formula  space group  system  functional  remark  result
cobalt chromium iron oxide Co2CrFe3O8  R-3m, rhombohedral  -1.5% biaxial strain parallel to (0001)  PBE  -  average volume per atom 10.2 A^3/atom
intermetallic Pb2Bi  P6/mmm, hexagonal  -  LAK  doubtful  D(E) averaged from about 0.2 eV below to about 0.2 eV above EF 0.684 states/eV per atom; Fermi velocity averaged over the Fermi surface 9.296 10⁵ m/s
SrLaCu10  P6/mmm  -  r2SCAN  -  D(E) averaged from about 0.4 eV below to about 0.4 eV above EF 0.467 states/eV per atom
Cu4ClI3  Cm, monoclinic  pressurized to 2 GPa  PBEsol  -  maximum distance from Cl to its first-shell neighbors 2.367 Å; change in cell volume -3.665 %
TiGe3C4  P3m1, trigonal  -  rSCAN  -  calculated band gap 1.23 eV
indium scandium aluminum oxide InScAl2O6  P21/c, monoclinic  -1% biaxial strain parallel to (001)  HSE06  -  calculated band gap 3.62 eV
tin zirconium niobium oxide SnZr2NbO8  P-4m2, tetragonal  -  PBEsol  -  volumetric mass density 6.505 g/cm³; mean nearest-neighbour distance 2.047 Å; a-axis length 3.571 Å; unit-cell parameter c 10.45 Å; average distance from the Sn site to its 4 nearest neighbors 2.070 Å
HfZrMoN3  P3m1  -  r2SCAN  -  D(E) averaged from about 0.4 eV below to about 0.4 eV above EF 0.482 states/eV per atom
Tb5Co2Pb  I4/mcm  -  PBE  -  formation energy from the elements -0.27 eV per atom
tin silicide SnSi7  R3m, rhombohedral  +1% biaxial strain parallel to (0001)  PET-OMAD-S (machine-learned potential)  -  average volume per atom 21.9 A^3/atom
thortveitite-type lutetium disilicate  -  lattice fixed to that of In2Si2O7  PBE  -  lowest zone-centre optic mode frequency (negative when imaginary) 86.41 cm^-1
Ba3SrZr2Nb2O12  I4mm, tetragonal  +1% axial strain along [001] at fixed cross-section  PBEsol  -  D(E) averaged from about 0.4 eV below to about 0.4 eV above EF 0.201 states/eV per atom; strain energy Es 1.418 meV atom⁻¹; stress along the uniaxial loading direction (positive for tension) 3.194 GPa
intermetallic RhPt  R-3m, rhombohedral  -1.6% biaxial strain parallel to (0001)  LDA  -  D(E) averaged from about 0.2 eV below to about 0.2 eV above EF 1.649 states/eV per atom; Fermi velocity averaged over the Fermi surface 4.408 10⁵ m/s
Zr2HF  P-4m2, tetragonal  pressurized to 6 GPa  PBE  doubtful  unit-cell parameter c 5.446 Å
lithium vanadium niobium oxide Li2VNbO6  R3, rhombohedral  -  PBEsol  -  calculated smallest direct gap 2.657 eV
bismuth tantalum carbide BiTaC2  R3m, rhombohedral  -  LDA  -  formation energy from the elements 0.77 eV per atom